Computed values

Ir2YLaP2O2 (P4mm) by HSE06 → electronic density of states near the Fermi level (within about 0.4 eV) 0.239 states/eV per atom